r2SCAN gives an In atom (bonded to 5 O; 3.84 Å from the defect) at an O vacancy (charge 0; the missing O was bonded to 1 In and 2 Ga; nearest metals Ga at 1.4 Å, Ga at 2.0 Å, In at 2.1 Å, Ga at 3.4 Å and Ga at 3.4 Å) in amorphous In-Ga oxide (In:Ga = 1:2) (remark: such values missed their lab check, which had only other elements; a learned potential made the glass) a ¹¹⁵In NMR quadrupolar coupling parameter C_Q of -305 MHz and an electric field gradient asymmetry parameter of 0.57.

harmonic transition-state theory on RPBE//rev-vdW-DF2 gives CH3CH2CH(a) → CH3CH2C(a) + H(a) on the Si-terminated (10-12) face of TaSi2 a log10 of the forward rate constant in s⁻¹ at 200 °C of 8.6, a log10 of the forward rate constant in s⁻¹ at 300 °C of 9.4, a log10 of the forward rate constant in s⁻¹ at 400 °C of 10.0 and a log10 of the reverse rate constant in s⁻¹ at 300 °C, per site at unit coverages of 7.2.